formula; symmetry; functional; result
CrHfNSe2; P21/m; r2SCAN+rVV10; "mass density 7.74 g cm⁻³; energy relative to competing phases 45 meV per atom; cohesion energy 5.47 eV/atom"
SrMnO2; Pmmn; r²SCAN; "mass density 5.16 g cm⁻³; energy relative to competing phases 61 meV per atom; cohesion energy 5.10 eV/atom"
MoFe3Al8; P4/mmm; r²SCAN; "mass density 4.96 g cm⁻³; energy relative to competing phases 92 meV per atom; cohesion energy 4.23 eV/atom; electronic DOS g(EF) 0.31 per eV per atom"
CuGaSi2; Cmmm; r²SCAN; mass density 4.62 g cm⁻³